bare AlN (10-10) substrate, F atom (bonded to W; F-W 1.87 Å) of intact adsorbed WF6, areal coverage of 1.08 per square nanometer | r²SCAN on r²SCAN+rVV10 geometries (remark: partly dissociated, with a bond stretched by over 18%; at best metastable, as a reacted form is lower) | Bader charge of F (ground state): -0.57 e
low quartz (SiO2), S-for-O substitution next to a F-for-O substitution, charge -1, atom: F with 1 Si at 1.68 Å, part of the defect | r²SCAN | Bader charge of F (ground state): -0.88 e
bare (110)-oriented molybdenum surface, F atom (bonded to Si) of intact adsorbed SiF4, areal coverage of 0.89 per square nanometer | r²SCAN on r²SCAN+rVV10 geometries (remark: at best metastable, as a reacted form is lower) | Bader charge of F (ground state): -0.83 e | Bader charge of F (with the core hole, counting its charge): -0.04 e | adsorbate's gain of Bader electrons with the core hole (which overstates the charge transfer): 0.57
(0001) surface of β-Si3N4 with NH2 and NH coverages of 6.0 and 6.0 nm⁻², F atom (bonded to N of the surface) of reacted F2 (split into FH2N (with NH2 from the slab, with no bond to the surface) and F (on Si)), areal coverage of 0.67 per square nanometer | r²SCAN on r²SCAN+rVV10 geometries (remark: other products may be lower; less sure, as electrons probably drifted into a level that the hole pulls down) | Bader charge of F (with the core hole, counting its charge): 0.16 e | adsorbate's gain of Bader electrons with the core hole (which overstates the charge transfer): 0.45
Si(100)-(2×1), with one Cl on each dimer atom, F atom (in F4Hf; bonded to Hf; one of 3 alike) of reacted HfF4 (turned into ClF4Hf (with Cl from the slab, on Si)), coverage 0.85 per nm² | r²SCAN on r²SCAN+rVV10 geometries (remark: other products may be lower) | Bader charge of F (ground state): -0.67 e | Bader charge of F (with the core hole, counting its charge): 0.06 e | adsorbate's gain of Bader electrons with the core hole (which overstates the charge transfer): 0.21 | range of the initial-state F 1s shifts over the like atoms (highest less lowest): 0.28 eV
bare Ru(0001), F atom (bonded to C; F-C 1.38 Å; one of 2 alike) of intact adsorbed hexafluorobutadiene, coverage 0.99 per nm² | r²SCAN on r²SCAN+rVV10 geometries | Bader charge of F (ground state): -0.65 e | Bader charge of F (with the core hole, counting its charge): 0.03 e | adsorbate's gain of Bader electrons with the core hole (which overstates the charge transfer): 0.75 | range of the initial-state F 1s shifts over the like atoms (highest less lowest): 0.32 eV
surface-hydroxylated (0001) α-Al2O3 (areal density of bridging OH = 15.3 nm⁻²), F atom (bonded to P; accepting 2 H bonds from O; one of 4 alike) of intact adsorbed PF5, areal coverage of 0.73 per square nanometer | r²SCAN on r²SCAN+rVV10 geometries (remark: at best metastable, as a reacted form is lower; a bond of the surface opens) | Bader charge of F (ground state): -0.81 e | Bader charge of F (with the core hole, counting its charge): -0.02 e | adsorbate's gain of Bader electrons with the core hole (which overstates the charge transfer): 0.14 | range of the initial-state F 1s shifts over the like atoms (highest less lowest): 0.17 eV
monoclinic HfO2 (P21/c), S on O's site next to interstitial F, charge +1, on the O site with 3 Hf at 2.04 to 2.14 Å, atom: F with 3 Hf at 2.16 to 2.44 Å, 5 O at 2.36 to 2.75 Å and 1 S at 2.58 Å, part of the defect | r²SCAN | Bader charge of F (ground state): -0.81 e